Simulation summary

With DFT-r2SCAN, we obtain for cubic PdAs₃ in Im3̄ a calculated band gap of 0.00 eV.

Calculations on hexagonal Zr₆IrGa₂ in P6̄2m with DFT-r2SCAN yield a V/N of 20.5 A^3/atom.

With DFT-r2SCAN, we obtain for a (111)-oriented cubic VFeRuAl surface in F4̄3m (no spin) a surface energy of 3.58 J/m^2.

With DFT-r2SCAN, we obtain for triclinic GdGa₁₈B₅N₂₄ in P1 a G of 95 GPa and an elastic modulus (E) of 244 GPa.

Calculations on rhombohedral ordered In₀.₅Al₀.₅F₃ in R3̄ with r2SCAN+rVV10 yield a G of 40 GPa and an elastic modulus (E) of 90 GPa.

With DFT-r2SCAN, we obtain for tetragonal CaPbMg₁₄Te₁₆ in P4̄m2 a calculated band gap of 1.85 eV.

Calculations on a (112̄1)-oriented hexagonal ZrRuB surface in P6̄2m with DFT-r2SCAN yield a surface energy of 2.70 J/m^2.

With DFT-HSE06, we obtain for rhombohedral AgIn(CO₃)₂ in R3̄ a V/N of 12.0 A^3/atom.

With DFT-r2SCAN, we obtain for Ca5(HAsO4)2(AsO4)2·4H2O in C2/c an incompressibility of 58 GPa.

With DFT-r2SCAN, we obtain for ZrMo2O8 in C2/c a D_calc of 4.75 g/cm^3, a decomposition energy (negative if stable) of 22 meV atom⁻¹ and a cohesive energy Ec of 6.12 eV per atom. Experimentally, ZrMo2O8 (C2/c) has a density of 4.771 g/cm³ (monoclinic, powder, X-ray density, X-ray diffraction).

With DFT-r2SCAN, we obtain for monoclinic KCr₂₀S₃₂ in Cm (remark: the magnetic order is undecided) a largest atomic magnetic moment of 2.78 μB, a Js of 0.48 T, an unsigned degree of spin polarisation at EF of 100 % and an energy gain of the FM state over the most stable alternative spin configuration of -1 meV per magnetic atom.

With DFT-r2SCAN, we obtain for a (101̄0)-oriented hexagonal V₃Ga₂N₂ surface in P6̄m2 a surface energy of 1.40 J/m^2.